First-principles data

| Crystal | System | Theory | Remark | Theoretical change in the band gap (undoped host with as many holes in jellium) [eV] | Rise of the absorption edge (undoped host with as many holes in jellium) [eV] | Optical effective mass (undoped host with as many holes in jellium) [m_e] | Unscreened plasma energy (undoped host with as many holes in jellium) [eV] |
|---|---|---|---|---|---|---|---|
| F-43m GaAs with [C_As] = 1.4×10²¹ cm⁻³ (6.25% of As sites) | neutral dopants on a regular lattice, r2SCAN cell of the dopant-free crystal, SOC off | TASK on r2SCAN geometries | the same calculation in HSE06 missed its lab check | 0.013 | 0.648 | 0.429 | 2.10 |